Computed values

compound  symmetry  system  functional  remark  result
β-tungsten diphosphide  -  uniaxially strained by -1.2% along [100]  LDA  -  density of states within about 0.2 eV of the Fermi level 0.172 states/eV per atom; energy relative to the unstrained cell 1.992 meV/atom; uniaxial stress, positive in tension -3.590 GPa
NiAg  P-6m2  -  GGA-PBEsol  doubtful  density of states within about 0.2 eV of the Fermi level 1.087 states/eV per atom; spin polarisation near the Fermi level -47.39 %
SnZnSe2  P4/mmm  -  rSCAN  -  density of states within about 0.2 eV of the Fermi level 0.383 states/eV per atom; mean Fermi velocity 5.953 10⁵ m/s
Si4C3Ge  Amm2  ε = +2% along [001], all other strain components zero  GGA-PBEsol  -  density of states within about 0.2 eV of the Fermi level 0.117 states/eV per atom; energy relative to the unstrained cell 3.766 meV/atom; uniaxial stress, positive in tension 5.469 GPa
NiPd2In  F-43m  -  GGA-PBEsol  -  density of states within about 0.2 eV of the Fermi level 0.527 states/eV per atom; mean Fermi velocity 5.082 10⁵ m/s
RuNiAl2  Fm-3m  -  GGA-PBE  -  density of states within about 0.2 eV of the Fermi level 0.416 states/eV per atom; mean Fermi velocity 4.350 10⁵ m/s
NiP2SiSe6  C2  -  rev-vdW-DF2  -  density of states within about 0.2 eV of the Fermi level 0.508 states/eV per atom; spin polarisation near the Fermi level -39.73 %; largest spin moment on one atom 0.842 μB
Ta2NbSi6  C222  -1% biaxial strain in the (001) plane  GGA-PBE  -  density of states within about 0.2 eV of the Fermi level 0.359 states/eV per atom; energy relative to the unstrained cell 3.933 meV/atom; mean in-plane stress, positive in tension -4.281 GPa
zinc-blende iron mononitride  -  +0.5% isotropic strain within the (001) plane  AM05  -  density of states within about 0.2 eV of the Fermi level 0.681 states/eV per atom; mean Fermi velocity 3.559 10⁵ m/s
AuSn8Sb  C222  +0.75% isotropic strain within the (001) plane  GGA-PBE  -  density of states within about 0.2 eV of the Fermi level 0.494 states/eV per atom; energy relative to the unstrained cell 0.631 meV/atom; mean in-plane stress, positive in tension 0.458 GPa
vacancy-ordered double perovskite Rb2WCl6  Fm-3m  -  revPBE  -  density of states within about 0.2 eV of the Fermi level 1.451 states/eV per atom
Cu2NiSn  Pm  ε = +1% along [100], all other strain components zero  GGA-PBE  -  density of states within about 0.2 eV of the Fermi level 0.493 states/eV per atom